First-principles data

According to GW (G0W0@r²SCAN), Bi$_{2}$Pd$_{2}$O$_{7}$ (Fd$\bar{3}$m) has a theoretical least direct gap of 1.43 eV, a quasiparticle weight at valence top of 0.72, a quasiparticle weight at conduction bottom of 0.71, a theoretical band gap with spin-orbit coupling of 1.33 eV and a theoretical least direct gap with spin-orbit coupling of 1.33 eV.
At the DFT-r2SCAN level, K$_{5}$H$_{3}$F$_{2}$ (C2/m) shows a theoretical band gap of 4.34 eV.
According to DFT-r2SCAN, Pu$_{2}$Ru$_{2}$CP$_{2}$ (C2/m) has an electrons per atom (filled shells, Pu 6d) of 2.3, an electrons per atom (filled shells, Pu 5f) of 5.4, a band centre from the Fermi level (filled shells, Pu 5f) of -0.98 eV, an electrons per atom (filled shells, Ru 4d) of 7.2, a band centre from the Fermi level (filled shells, Ru 4d) of -3.54 eV and an electrons per atom (filled shells, C 2p) of 2.9.
According to DFT-r2SCAN, Ba2PtGe (Amm2) has a colour CIELAB (L*) of 69, a colour CIELAB (a*) of -6, a colour CIELAB (b*) of 0.00 and a colour CIELAB (C*) of 6.
According to DFT-r2SCAN, Ca2AgSn5 (I-42m) has a volume of 26.1 Å³/atom.
At the DFT-r2SCAN level, Ag$_{3}$In$_{5}$ (P6$_{3}$/mcm) shows a nearest neighbours (In–In) of 2.86 Å and a nearest neighbours (Ag–In) of 2.94 Å.
At the DFT-r2SCAN level, BaNb$_{3}$O$_{7}$N (Cm) shows an electron effective mass of 0.84 m_e.
At the DFT-r2SCAN level, Hf$_{3}$VGa$_{2}$N$_{2}$ (P3m1) shows an electrons per atom (filled shells, Hf 5d) of 2.8, a band centre from the Fermi level (filled shells, Hf 5d) of -3.23 eV, an electrons per atom (filled shells, V 3d) of 3.7, a band centre from the Fermi level (filled shells, V 3d) of -2.18 eV, an electrons per atom (filled shells, Ga 4s) of 1.2 and a band centre from the Fermi level (filled shells, Ga 4s) of -6.45 eV.
At the DFT-r2SCAN level, NbVIr$_{2}$Sn$_{2}$ (Pm) shows an energy above hull of 30 meV/atom, a cohesive energy of 5.83 eV/atom, a density of 11.04 g/cm³ and a formation energy with spin-orbit coupling of -0.509 eV/atom.
At the DFT-r2SCAN level, Hg2PdPuO6 (C2/m) shows an electron effective mass of 8.00 m_e.
At the DFT-r2SCAN level, KMnUS3 (Cmcm) shows a states at the Fermi level per eV per atom of its element (Mn 3d) of 0.22, a states at the Fermi level per eV per atom of its element (U 6d) of 0.26, a states at the Fermi level per eV per atom of its element (U 5f) of 0.54 and a states at the Fermi level per eV per atom of its element (S 3p) of 0.031.
At the r²SCAN+U+rVV10 shifted to the HSE06 gap level, NiMn2O6 (C2/m) shows a refractive index at 589 nm (perpendicular to the ab plane) of 2.39, a refractive index at 589 nm (along a) of 3.07 and a refractive index at 589 nm (along b) of 3.07.
According to r²SCAN+U, Li$_{2}$CeLuF$_{8}$ (I$\bar{4}$) has a volume of 12.4 Å³/atom.
At the r²SCAN+rVV10 level, TlAuPuSe$_{3}$ (Cmcm) shows a mean Bader basin volume (Tl) of 28.8 Å³, a mean Bader basin volume (Au) of 22.7 Å³, a mean Bader basin volume (Pu) of 19.6 Å³ and a mean Bader basin volume (Se) of 28.8 Å³.
At the DFT-r2SCAN level, Sc$_{3}$IrZn (Cmcm) shows a plasma frequency of 2.41 eV, a rms Fermi velocity of 3.22 ×10⁵ m/s, a resistivity times mean free path of 29.5 ×10⁻¹⁶ Ω m², a lowest plasma frequency of 1.60 eV, a highest plasma frequency of 2.91 eV and a resistivity times mean free path along best axis of 21.0 ×10⁻¹⁶ Ω m².
According to r²SCAN+rVV10, CuInTeS (R3m) has a states at Fermi level with spin-orbit coupling of 0.19 per eV per atom.
At the r²SCAN+U+rVV10 level, K$_{3}$Na$_{3}$VBr$_{8}$ (R$\bar{3}$m) shows a magnetic moment of 0.20 μB/atom.
At the DFT-r2SCAN level, Ni$_{6}$AuZn$_{2}$ (C2/m) (remark: metallic, and in good metals electrons carry most of the heat) shows a bulk over shear modulus of 2.77, a longitudinal sound speed of 5.03 km/s, a transverse sound speed of 2.48 km/s, a mean sound speed of 2.79 km/s, a Debye temperature of 365 K and a minimum lattice thermal conductivity of 1.1 W/(m K).
According to r²SCAN+rVV10, Na$_{3}$La$_{2}$NpSe$_{6}$ (C2/m) has an electron effective mass of 0.59 m_e.
At the DFT-r2SCAN level, La3Ag2 (I4/mmm) shows a field gradient Vzz (Ag) of -1.78 ×10²¹ V/m² and a field gradient's asymmetry (Ag) of 0.00.
At the DFT-r2SCAN level, Mg$_{3}$Ta$_{2}$O$_{8}$ (Cmce) shows a distance to the next valence band of 0.00 eV.
At the DFT-r2SCAN level, PrNi4B (P6/mmm) shows an absorption of a small sphere in water (400 to 700 nm) of 15 μm²/μm³ and an absorption of a small sphere in water (700 to 1350 nm) of 4.3 μm²/μm³.
According to DFT-r2SCAN, MgPt$_{15}$Zn$_{4}$ (P4/mmm) has a field gradient Vzz (Mg) of 0.00 ×10²¹ V/m².
According to r²SCAN+rVV10, NpO$_{2}$F$_{2}$ (R$\bar{3}$m) has an electrons per atom (filled shells, Np 6d) of 1.5, a band centre from the valence band top (filled shells, Np 6d) of -4.26 eV, an electrons per atom (filled shells, Np 5f) of 3.7, a band centre from the valence band top (filled shells, Np 5f) of -1.95 eV, an electrons per atom (filled shells, O 2p) of 4.2 and a band centre from the valence band top (filled shells, O 2p) of -3.05 eV.